At the r2SCAN+U level, Ca₂FeTeO₆ in No. 2 shows an energy above hull of 56 meV/atom, a density of 4.93 g/cm³ and a formation energy with spin-orbit coupling of -2.273 eV/atom.
According to DFT (r2SCAN), Hf₂Zr₃NbN₆ in No. 12 has an interband ε2 (3 eV) of 2.2 and an interband ε2 (5 eV) of 3.6.
At the DFT (r2SCAN) level, WFe₂Ni in No. 119 shows a nearest neighbours (Fe–Fe) of 2.56 Å, a nearest neighbours (W–Fe) of 2.56 Å and a nearest neighbours (W–Ni) of 2.56 Å.
According to r2SCAN+rVV10, LiPbCeSe₃ in No. 11 has a sizes of spin moments (with spin-orbit coupling, Ce) of 0.99 μB.
According to r2SCAN+rVV10, C13H16N6O in P-1 has an electrons per atom (filled shells, N 2p) of 3.7 and a band centre from the valence band top (filled shells, N 2p) of -5.06 eV.
According to r2SCAN+U+rVV10, Fr₂CrI₆ in No. 225 has a volume of 41.3 Å³/atom.
At the DFT (r2SCAN) level, La2Ir3GaSi4 in P-4m2 shows a bulk modulus of 151 GPa.
At the r2SCAN+rVV10 level, Ba5Hg2Sb4O2 in C2/m shows a mean Bader basin volume (Ba) of 27.0 Å³, a mean Bader basin volume (Hg) of 27.4 Å³, a mean Bader basin volume (Sb) of 38.6 Å³ and a mean Bader basin volume (O) of 18.0 Å³.